[HSE06 hybrid DFT] ordered In₀.₈Ga₀.₂P₀.₆As₀.₄ (Imm2, no. 44), (100) slab, 8.3-Å-thick slab: theoretical smallest direct gap = 1.885 eV
[HSE06 hybrid DFT] SrCuAs (P6₃/mmc, no. 194): theoretical smallest direct gap = 0.891 eV
[LDA+SOC] ordered GaP₀.₆As₀.₄ (Imm2, no. 44) (remark: doubtful: the result may owe much to the strain of another method's geometry): theoretical smallest direct gap = 0.907 eV; vs measured: GaP0.6As0.4 (alloy, F-43m): smallest direct gap 2.16 eV (polycrystal, 1e+17 carriers per cm³, 300 K, electroreflectance)
[HSE06 hybrid DFT] RbCl₂F (P4/mmm, no. 123), (110) slab, 14.0-Å-thick slab: theoretical smallest direct gap = 4.241 eV